Computed values

formula	symmetry	system	functional	remark	result
IrAuIn2	Fm-3m	-	PET-MAD-S 1.6 (machine-learned potential)	-	elastic constant C11 123.3 GPa; elastic constant C12 151.7 GPa; elastic constant C44 48.11 GPa
PbSi7	P3m1	-	r²SCAN	-	lowest optical phonon at the zone centre (negative if imaginary) 49.21 cm⁻¹
SnB2TiO6	R-3	-	PBEsol	-	calculated band gap 1.90 eV
tungsten digermanide (WGe2)	I4/mmm	uniaxial [100] strain of -0.75%	r²SCAN+SOC	-	calculated band gap 0.00 eV
K2FBr	R-3m	-	SG4	-	formation energy -2.13 eV/atom
NaGeSb	R3m	-	PBE0	-	calculated band gap 0.93 eV
PtMnTe4	P2/m	-	r²SCAN	not the ground state; doubtful: it includes the strain energy of another functional's geometry	formation energy -0.39 eV/atom
Hg3Mg5S5Se3	P3m1	-	r²SCAN	-	hole mass (harmonic mean over directions) 0.353 m_e